Sc3YIn4N8 (P3m1), biaxially strained by -2% in the (11-20) plane by r2SCAN meta-GGA → directionally averaged hole effective mass (harmonic mean) 1.364 m_e, E_strain 6.179 meV atom⁻¹, average in-plane stress (tensile positive) -2.873 GPa
InNbC2 (P63mc), -1.2% biaxial strain in the (11-20) plane by vdW-DF-C09 (remark: doubtful: the gap is so narrow that the bands may be inverted) → directionally averaged hole effective mass (harmonic mean) 0.729 m_e
zinc germanium nitride (Pna21), keeping the ZnSiN2 lattice by revPBE+D3(BJ) → directionally averaged hole effective mass (harmonic mean) 0.580 m_e
ordered Hf0.5Zr0.5O2 (Pc), biaxially strained by +0.8% in the (001) plane by DFT (PBEsol) → directionally averaged hole effective mass (harmonic mean) 1.717 m_e, E_strain 1.714 meV atom⁻¹, average in-plane stress (tensile positive) 3.431 GPa
Mg2PBr (R3m) by DFT-LDA (remark: doubtful: the gap is so narrow that the bands may be inverted) → directionally averaged hole effective mass (harmonic mean) 0.301 m_e
Mg2Zn5O7 (R3m) by DFT (PBEsol) → directionally averaged hole effective mass (harmonic mean) 0.644 m_e
silver tetrafluoroaurate (I4/mcm), keeping the NaAuF4 lattice by PBE+D3(BJ) → directionally averaged hole effective mass (harmonic mean) 3.032 m_e
antimony selenoiodide (Pnma), uniaxial strain ∥ [100]: +0.5% by PBEsol+D3(BJ) (remark: doubtful) → directionally averaged hole effective mass (harmonic mean) 0.604 m_e
Ge2N2O (Cmc21), -1% uniaxial strain along [001] by vdW-DF-C09 → directionally averaged hole effective mass (harmonic mean) 1.583 m_e, E_strain 0.859 meV atom⁻¹, uniaxial stress (tension positive) -2.090 GPa
SiGe3C4 (P-43m) by GFN1-xTB (tight binding) → directionally averaged hole effective mass (harmonic mean) 0.655 m_e
GeBi3InSe7 (P3m1) by rVV10 → directionally averaged hole effective mass (harmonic mean) 0.384 m_e
strontium aluminum tantalate (P4/mmm), biaxially strained by -0.75% in the (110) plane by DFT (PBEsol) (remark: doubtful) → directionally averaged hole effective mass (harmonic mean) 1.224 m_e
Y2SiGeO7 (Cm), uniaxial strain ∥ [010]: -2% by DFT (PBEsol) (remark: doubtful) → directionally averaged hole effective mass (harmonic mean) 2.569 m_e
manganese metagermanate ilmenite, P = 20 GPa by DFT (PBEsol) (remark: doubtful) → directionally averaged hole effective mass (harmonic mean) 2.530 m_e
Nb2TaRb3O9 (Cm), keeping the K3TaNb2O9 lattice by DFT (PBEsol) (remark: doubtful) → directionally averaged hole effective mass (harmonic mean) 1.433 m_e
ordered In0.75Ga0.25Se0.625S0.375 (Pm) by DFT-LDA → directionally averaged hole effective mass (harmonic mean) 0.154 m_e
beta-silicon nitride by DFT (PBE) → directionally averaged hole effective mass (harmonic mean) 1.043 m_e
ordered Ge1.5Si1.5N4 (Pm), sheared by +3% between the [100] and [010] axes by DFT-LDA → directionally averaged hole effective mass (harmonic mean) 1.211 m_e
Sn2BiLiO6 (R3) by DFT (PBE) → directionally averaged hole effective mass (harmonic mean) 1.698 m_e
PbZnO2 (P4mm), uniaxial strain ∥ [100]: -2% by DFT-LDA (remark: doubtful) → directionally averaged hole effective mass (harmonic mean) 0.683 m_e
SiO2 (Fd-3m) by MS2 (remark: doubtful) → directionally averaged hole effective mass (harmonic mean) 1.574 m_e
Nb2Pb4O9 (P-3m1), P = 8 GPa by DFT (PBE) → directionally averaged hole effective mass (harmonic mean) 1.666 m_e
ordered Ta0.5Nb0.5SbO5 (Pm), biaxially strained by +1.2% in the (001) plane by DFT (PBEsol) (remark: doubtful) → directionally averaged hole effective mass (harmonic mean) 2.254 m_e
Li2BiNbO6 (R3), +1.5% uniaxial strain along [0001] by DFT (PBEsol) (remark: doubtful) → directionally averaged hole effective mass (harmonic mean) 2.268 m_e
NbTaAgLiO6 (R3) by PW91 (remark: doubtful) → directionally averaged hole effective mass (harmonic mean) 1.947 m_e
ordered Ge0.2Si0.8C (R3m) by PW91 → directionally averaged hole effective mass (harmonic mean) 0.598 m_e
ordered Zr0.75Hf0.25O2 (I-42m), keeping the Zr3GeO8 lattice by DFT (PBE) (remark: doubtful) → directionally averaged hole effective mass (harmonic mean) 1.253 m_e
cubic RbPbI3 (Pm-3m), on the lattice of CsPbI3 by DFT (PBEsol) → directionally averaged hole effective mass (harmonic mean) 0.109 m_e
ordered Sn0.2Si0.8C (R3m), +3% equibiaxial strain in (0001), other strain components zero by LAK → directionally averaged hole effective mass (harmonic mean) 0.636 m_e, E_strain 30.98 meV atom⁻¹, average in-plane stress (tensile positive) 13.61 GPa
Sc2YLaO6 (P-3m1), sheared by +1.8% between the [11-20] and [0001] axes by DFT (PBEsol) (remark: doubtful) → directionally averaged hole effective mass (harmonic mean) 1.616 m_e
ordered Mg0.5Zn0.5Al2O4 (F-43m) by DFT (PBE) (remark: doubtful) → directionally averaged hole effective mass (harmonic mean) 1.087 m_e
WMo3Se2Te6 (P3m1), +1.5% uniaxial strain along [1-100] by rev-vdW-DF2 → directionally averaged hole effective mass (harmonic mean) 1.621 m_e, E_strain 2.057 meV atom⁻¹, uniaxial stress (tension positive) 1.874 GPa